DFT results

When Dy4CoCu3 [Pmm2] is calculated with r2SCAN meta-GGA, the volume is 20.7 Å³ per atom.
When SrLa2Se4 [I-42d, tetragonal] is calculated with r2SCAN meta-GGA, the volume is 27.5 Å³ per atom.